| crystal | symmetry | system | functional | mean atomic volume [Å³/atom] |
|---|---|---|---|---|
| Sn4AsP3 | Pm-3m | - | DFT (PBEsol) | 21.6 |
| Sr₂In₆Sn | P3̄m1, #164 | - | DFT (r2SCAN) | 28.7 |
| TiWO₅ | Cm, #8 | - | DFT (PBEsol) | 13.1 |
| Ti₂SnSe₆ | P3̄1m, #162 | external pressure of 1 GPa | rev-vdW-DF2 | 22.6 |
| Ba₂MgSeO₆ | Fm3̄m, #225 | -1.2% (001) biaxial strain | DFT (PBEsol) | 12.3 |
| Ge₂ZnO₂Cl₂ | C2/m, #12 | - | r2SCAN+rVV10 | 17.3 |
| TiSn₂NbSe₈ | P3m1, #156 | -3% (0001) biaxial strain | r2SCAN+rVV10 | 23.3 |
| ε-tellurium(IV) iodide | - | +1.2% (001) biaxial strain | HSE06+D3 | 45.5 |
| Ti₃CrN₄ | R3̄m, #166 | - | DFT (PBEsol) | 9.1 |
| SnCdZn₂O₄ | P3m1, #156 | - | DFT (r2SCAN) | 14.5 |
| LaAgZn₂ | Fm3̄m, #225 | - | hybrid DFT (HSE06) | 21.1 |
| CuNi3Au3In3 | P3m1 | - | PET-OMat-S (machine-learned potential) | 17.3 |